* Lu₂Co₂Al(114) surface (Immm): r2SCAN γ_surf 1.6 J m-2
* Mn₇Os₃ (P2₁): r2SCAN crystal density 10.94 g cm⁻³, ΔE vs. competing phases 7 meV/atom, atomisation energy per atom 4.80 eV/atom, density of states at the Fermi energy 0.52 per eV per atom
* CaPrCrO₄ (Cmc2₁): r2SCAN+U crystal density 5.58 g cm⁻³, ΔE vs. competing phases 41 meV/atom
* β-ZrSi (Cmcm), Ta in dilute solid solution: r2SCAN ΔH_sol(Ta) -0.71 eV, tantalum solution energy E_sol at saturation 0.59 eV, relaxation volume of the Ta solute -6.1 Å^3
* WNiB (Pnma): r2SCAN elastic shear modulus 178 GPa, Young's modulus 453 GPa
* La₂Ni₉Al (Cmmm): r2SCAN net magnetization 0.1 Bohr magnetons per atom
* Y₆Bi₁₇TcO₃₆ (P1): HSE06 theoretical band-gap energy 2.7 eV
* Y₅Nb₂O₁₂ (C2/m): a search for hops corrected in HSE06 (with a learned potential, which alone relaxed some or all structures) hydrogen interstitial migration energy along the most favorable pathway (HSE06) 0.899 eV
* W₃MoSe₈ (P6̄m2), Si_Se: the study of a defect (r2SCAN+rVV10, along one configuration coordinate) defect luminescence FWHM at 300 K 0.27 eV, defect electron-phonon coupling strength (Huang-Rhys S) 7.6
* Zn₂SnSiAs₄ (I4̄): r2SCAN net magnetization 0.0 Bohr magnetons per atom
* Zn2P2S6 (R-3), (0001) surface: band alignment in G0W0 (on r2SCAN's bands) G0W0 ionization potential 7.28 eV, one-shot GW electron affinity at the most stable facet 3.74 eV
* Mn₂NbS₆ (C2/m): r2SCAN+rVV10 (remark: the magnetic order is undecided) largest atomic magnetic moment 2.67 μB, Js 0.00 T, absolute DOS spin polarization at EF 0.00 %, magnetic energy difference ΔE = E_other − EFM (lowest-energy other order) -1 meV per magnetic atom
* Mo₂NiP (I4̄2m): r2SCAN crystal density 8.73 g cm⁻³, ΔE vs. competing phases 146 meV/atom, atomisation energy per atom 5.11 eV/atom, density of states at the Fermi energy 0.77 per eV per atom
* orthorhombic PdGe, In in dilute solid solution: r2SCAN ΔH_sol(In) -0.36 eV, indium solution energy E_sol at saturation 0.08 eV, relaxation volume of the In solute 5.1 Å^3
* baddeleyite-type NbON (P21/c): r2SCAN heat of formation -2.0 eV/atom
* Sr3Pt2 (R-3), (10-11) surface: r2SCAN r²SCAN adsorption energy of H -0.534 eV, *CO adsorption energy ΔE from r2SCAN -1.23 eV, difference in adsorption energy (H minus CO) at the r2SCAN level 0.70 eV
* Y₇AlCr₈Te₈O₄₈ (P1̄): r2SCAN+U bulk modulus K 164 GPa
* α-SnS (Pnma): HSE06 theoretical band-gap energy 1.2 eV [experimental value: band gap 1.09 eV (300 K, indirect)]
* Cd2OS (Pna21): r2SCAN+rVV10 elastic shear modulus 15 GPa, Young's modulus 43 GPa
* L12 ScIr₃(111) surface (Pm3̄m): RPA, on RPBE's structures E_ads^RPA(CO) -1.83 eV
* hexagonal antiperovskite Ba3SbN (P63/mmc), N vacancy: a hydrogen-like model (on r2SCAN's band mass) (remark: a hydrogen-like estimate) donor ionisation energy (EC − ED) 0.00 eV
* CdZnTe2 (I-42d): r2SCAN atomic volume 32 Å³/atom
* Cd4OS3 (Pmn21): evGW0 from r2SCAN minimum vertical QP gap in eigenvalue-only self-consistent GW with fixed W (evGW0) 2.08 eV
* Hf₁₅ZrC₈N₈ (P1): r2SCAN elastic shear modulus 199 GPa, Young's modulus 476 GPa
* LaPtIn (P6̄2m): r2SCAN heat of formation -1.1 eV/atom
* Ba₂SnTe₃ (C2/c): HSEsol net magnetization 0.0 Bohr magnetons per atom
* CaZn2As2 (P-3m1): r2SCANh net magnetization 0.0 Bohr magnetons per atom
* HfTi3As2 (I4mm): r2SCAN elastic shear modulus 71 GPa, Young's modulus 184 GPa
* Fe2Co2Al (R-3m): r2SCAN heat of formation -0.3 eV/atom
* KZnP (P6₃/mmc): HSE06 theoretical band-gap energy 1.7 eV
* ScRuSn (P6̄2m): r2SCAN elastic shear modulus 50 GPa, Young's modulus 133 GPa
* MgHf3 (Pm-3m): r2SCAN atomic volume 22 Å³/atom